First-principles data

Crystal; Symmetry; System; Method; Remark; Result
CuAl; C2/m; randomly placed N atoms on Cu sites, 6.0 per 100 lattice sites, or 12% of the Cu sites; PBEsol; the lattice partly rebuilt itself on relaxing; "root-mean-square displacement of the atoms from their lattice sites 0.45 Å; largest principal strain against the perfect crystal at equal volume (in any cell, uncertain by up to 2 points) 1.5 %"
clean Ta-terminated θ-TaN(0001); -; ordered monolayer of the phosphonic acid C10H6F17O3P (R-PO(OH)2 → RPO3H* + ½ H2, R = 1H,1H,2H,2H-perfluorodecyl); BEEF-vdW on rev-vdW-DF2 geometries; "this kind of calculation missed its lab check; at one density or more, a head's P has sunk onto the metal, so it's no plain phosphonate; at one density or more, a packing that reacted further is lower, so the layer may not last; at one density or more, a proton has passed between the heads, so the equation gives their average form"; packing density with the lowest energy per molecule (out of 2.69, 3.36 and 3.84) 3.84 molecules/nm²
atomic H adsorbed on Ru(10-15) precovered with 1.2 dmpd per nm²; -; 1.69 nm² cell, dmpd: 2,4-dimethylpentadienyl; rev-vdW-DF2; -; "net Bader charge on the adsorbate -0.29 e; work function change on adsorption 0.04 eV; highest harmonic wavenumber of the adsorbate 1296 cm-1"
wurtzite GaN; P63mc; Mn on Ga's site next to interstitial N, charge -1, spin 2, about Cs symmetry, nucleus: Ga with 4 N at 1.92 to 1.96 Å, 3.19 Å from the atom with the most spin, mean of 2 alike; r2SCAN on HSE06 geometries; "the isotropic part lacks core polarization; in a test radical the isotropic part was over 25% off the all-electron value"; "isotropic ⁶⁹Ga hyperfine coupling a 14.2 MHz; axial ⁶⁹Ga hyperfine coupling b (A∥ = a + 2b) 0.78 MHz"
the reaction CH3O* → CH3* + O* on Hf/N-terminated HfN(100); -; -; RPBE//rev-vdW-DF2; not checked against measurements; reaction energy (each species adsorbed separately) -0.71 eV
AlN; -; vanadium-on-Al substitution, charge 0, spin 1, about C3v symmetry, nucleus: Al with 4 N at 1.88 to 1.90 Å, 3.05 Å from the atom with the most spin, mean of 3 alike; DD-PBE0 on HSE06 geometries; the isotropic part lacks core polarization; "isotropic ²⁷Al hyperfine coupling a 8.53 MHz; axial ²⁷Al hyperfine coupling b (A∥ = a + 2b) 0.83 MHz"
α-cristobalite SiO2(101) with 4.9 single silanols per nm²; -; band of the Mo-N stretch of N bonded to two C and Mo (3 modes per cell) at the reacting site after the step O-H* + Mo(NMe2)4 → O-Mo(NMe2)3* + HNMe2, 1.6 nm² cell; PBEsol; the product may have lower forms; mean length of the stretching bonds 1.935 Å
amorphous In-Ga-Zn-O (In:Ga:Zn = 3:2:1); -; "O atom (neighbours Ga at 1.95 Å (which has 4 O), Zn at 2.04 Å (4 O), In at 2.20 Å (5 O), In at 2.29 Å (7 O); 2.91 Å from the defect) at an O vacancy holding one H (charge -1; as H on metal; the missing O was bonded to 1 In, 1 Ga and 2 Zn; nearest metals Ga at 1.8 Å, Zn at 1.8 Å, In at 2.4 Å, Zn at 2.4 Å and Ga at 2.6 Å)"; HSE06 on r2SCAN geometries; "such values missed their lab check; a learned potential made the glass; it may ionize in a larger cell; metals trap two of the electrons, and in HSE06 such forms are almost never as stable as charge +1; the sign means little, as η is near 1"; "quadrupole coupling C_Q of ¹⁷O 3.11 MHz; field-gradient asymmetry η 0.92"
TiN(111) slab with a full monolayer of NH at the lattice sites of the next N layer; -; band of the N-H stretch of weakly hydrogen-bonded NH bonded to three Ti (4 modes per cell) at the reacting site after the step N-H* + MoO2Cl2 → N-MoO2Cl* + HCl, 0.9 nm² cell; rev-vdW-DF2; "such values missed their lab check in r2SCAN+rVV10; an idealized termination; the product may have lower forms"; harmonic wavenumber (intensity-weighted mean) 3361 cm-1
C; Fd-3m; Zr_{C}, charge +1, spin 1/2, about Cs symmetry, nucleus: Zr with 12 C at 1.90 to 2.65 Å, part of the defect, 1.9 Å from the atom with the most spin; r2SCAN on HSE06 geometries; "the isotropic part is numerically unsure by about 3 MHz; the isotropic part lacks core polarization; in a test radical the isotropic part was over 25% off the all-electron value"; isotropic ⁹¹Zr hyperfine coupling a 10.2 MHz
Si; -; Bi_{Si}–Se_{Si} pair, net spin 0 μB at charge +1 and 1 μB at charge 0; HISS + one-dimensional multiphonon theory with HSE06 coupling; "it has rearranged away from the named sites; from an extrapolated curve; other routes probably dominate; such values missed their lab check badly, and real capture can be far faster"; direct multiphonon capture cross-section at 300 K (electron capture at charge +1) 2.4e-14 cm²
aminated monoclinic HfO2(001) with 3.8 × 10¹⁴ cm⁻² bridging NH2 and 3.8 × 10¹⁴ cm⁻² bridging OH; -; F atom (bonded to 2 Hf of the surface) of reacted MoF6 (split into F5Mo (on O) and F (on Hf)), coverage 0.95 per nm²; PBEsol ΔSCF on r2SCAN+rVV10 geometries; "its lab check passed, but had no case like this; the surface is metastable, as it has a lower form; other products may be lower"; core-level F 1s binding energy (from the vacuum level of the adsorbate-free surface, calibrated to one measured line) 689.42 eV